Calculated properties

Crystal  Symmetry  System  Functional  Result
rock-salt zinc(II) oxide  -  -1.5% uniaxial strain along [111], other dimensions held  PBEsol+D3(BJ)  energy relative to the unstrained cell 2.252 meV/atom; uniaxial stress, positive in tension -4.775 GPa
FeB-type zirconium monogermanide  -  -  vdW-DF3-opt1  density of states within about 0.2 eV of the Fermi level 0.260 states/eV per atom
Mo2 S1 Te3  P-6m2, no. 187  P3m1 order with 12% unlike pairs  LDA  formation energy -0.43 eV per atom
Zn2Ni12CuAg  Cmmm  -2.25% biaxial strain in the (001) plane, other dimensions held  PBEsol  magnetic moment 0.29 μB per atom